Computed values

When TiNb4In [Amm2] is calculated with v2-sregTM, the density of states N(E) averaged over approximately E_F ± 0.4 eV is 1.119 states/eV per atom.

When the strontium platinum antimonide SrPt2Sb2 [P4/nmm] is calculated with DFT (r2SCAN), the unit-cell parameter a is 4.720 Å, the unit-cell edge length c is 10.51 Å, the D_calc is 10.23 g/cc, the average nearest-neighbor distance is 2.826 Å and the mean Sr–neighbor distance (18 nearest neighbors) is 3.603 Å. In the lab, it shows a = 4.603, c = 10.565 Å (CaBe2Ge2 type).

When ordered Cd0.5Zn0.5S [R3m] is calculated with DFT-PBEsol, the computed E_g is 1.3 eV.

When NbAsP [Cm] is calculated with N12, the formation energy from the elements is -0.7 eV/atom.

We ran DFT (r2SCAN) on Ba2Sr2Pt2AuZn [P3m1] (4 + 4 superlattice) (remark: doubtful: differences from other cells or methods may come from unequal k-meshes, smearings or other settings) and found that its density of states N(E) averaged over approximately E_F ± 0.4 eV is 0.665 states/eV per atom.

We ran DFT (r2SCAN) on B19 MoPt and found that its formation energy from the elements is -0.3 eV/atom.

We ran BLYP on HfFeIr2Co2Ga2 [P-4m2] and found that its magnetic moment is 0.5 μ_B/atom.

When AgAuIn4 [P-3m1] (2 + 2 superlattice) is calculated with HSE12s, the computed E_g is 0.0 eV.

When ordered Mo1.5W1.5Si [R32] (1/1 superlattice) is calculated with PET-OMat-S (machine-learned potential), the volume per atom is 15 Å3/atom.

We ran hybrid DFT (HSE06) on tetragonal YNbO4 and found that its energy at which optical absorption first reaches 10 per micrometre is 5.841 eV, its R at 589 nm is 12.71 %, its n at 589 nm is 2.108, its imaginary part of the refractive index at 589 nm is 0.000, its n at 193 nm is 2.962 and its imaginary part of the refractive index at 193 nm is 0.821.

When BaSrAu2Si2 [P-6m2] (3 + 3 superlattice) is calculated with SevenNet-l3i5 (machine-learned potential), the formation energy from the elements is -0.6 eV/atom.

When Ca2Pb2AsP [P4mm] is calculated with PET-OMAD-S (machine-learned potential), the volume per atom is 28 Å3/atom.

We ran DFT-PBEsol on ordered In0.5Ga0.5P [Cmmm] (1/1 superlattice) and found that its volume per atom is 24 Å3/atom.

We ran PET-OMat-S (machine-learned potential) on Ir3PtCo2 intermetallic [P3m1] and found that its formation energy from the elements is 0.1 eV/atom.

We ran rev-vdW-DF2 on the niobium molybdenum arsenide NbMoAs4 [P2/m] (1/1 superlattice) (remark: doubtful: it includes the strain energy of another functional's geometry) and found that its formation energy from the elements is -0.4 eV/atom.

We ran DFT (r2SCAN) on the manganese zinc molybdenum oxide MnZnMo2O8 [P2] (1/1 superlattice) and found that its magnetic moment is 0.4 μ_B/atom.

We ran DFT (r2SCAN) on Ti2WAl2Ga [C2/m] and found that its density of states N(E) averaged over approximately E_F ± 0.4 eV is 0.623 states/eV per atom.

We ran DFT-PBEsol on ordered Ba0.5Sr0.5NiZnSiGe [C222] (1/1 superlattice) and found that its computed E_g is 0.0 eV.

When NiAuAg2 [R3m] is calculated with DFT (r2SCAN), the density of states N(E) averaged over approximately E_F ± 0.4 eV is 0.635 states/eV per atom, the spin polarization near the Fermi level is -52.48 % and the maximum local spin moment is 0.613 μ_B.

We ran PBEsol+D3 on Sr4BiSbBr2 [P2/m] (1/1 superlattice) and found that its formation energy from the elements is -1.6 eV/atom.

We ran LAK on Fe6RuIr intermetallic [P-6m2] (1/1 superlattice) and found that its computed E_g is 0.0 eV.

When Hf4Ni intermetallic [I4/mmm] is calculated with PET-OMat-S (machine-learned potential), the Hill-averaged shear modulus G_H is 41.95 GPa, the E_Hill is 111.2 GPa, the single-crystal elastic constant C11 is 173.8 GPa, the single-crystal elastic constant C12 is 63.27 GPa, the single-crystal elastic constant C13 is 90.56 GPa and the single-crystal elastic constant C33 is 121.1 GPa.

We ran PBEsol+DMFT on WNi2 [Cmcm] and found that its computed E_g is 0.0 eV.

We ran hybrid DFT (HSE06) on Sc2HfIn intermetallic [P4/mmm] and found that its density of states N(E) averaged over approximately E_F ± 0.4 eV is 0.741 states/eV per atom.

When Ir2Co3 intermetallic [I4/mmm] is calculated with DFT (r2SCAN), the magnetic moment is 1.3 μ_B/atom.

When Co4NiPt [P21/m] (4 + 4 superlattice) is calculated with SevenNet-0 (machine-learned potential), the formation energy from the elements is 0.0 eV/atom.

When the lutetium silver telluride LuAgTe2 [P-3m1] is calculated with hybrid DFT (HSE06), the unit-cell parameter a is 4.308 Å, the unit-cell edge length c is 7.022 Å, the D_calc is 7.914 g/cc, the average nearest-neighbor distance is 3.044 Å and the mean Lu–neighbor distance (6 nearest neighbors) is 3.043 Å. As measured, LuAgTe2 (trigonal, CuScS2 type, P3m1) has a density of 8.06 g/cm³ (X-ray).

We ran MACE-MPA-0 (machine-learned potential) on Ni4Au intermetallic [Immm] and found that its formation energy from the elements is 0.1 eV/atom.

We ran HSE06+BSE on AgC2N3 [Cmcm] and found that its E_b^exc of the direct-exciton ground state is 1.056 eV, its energy of the first bright exciton is 3.867 eV and its refractive index at 589 nm including excitonic effects is 2.030.

When AgCu [R-3m] is calculated with DFT-PBEsol, the volume per atom is 14 Å3/atom.

When the vanadium cobalt nickel silicide VCoNiSi3 [R3m] is calculated with DFT-PBEsol (remark: doubtful), the reciprocal of the direction-averaged inverse hole effective mass is 1.381 mₑ.

We ran PET-OMAD-S (machine-learned potential) on the hafnium titanium carbide HfTiC [R3m] (1/1 superlattice) and found that its bulk modulus is 132 GPa.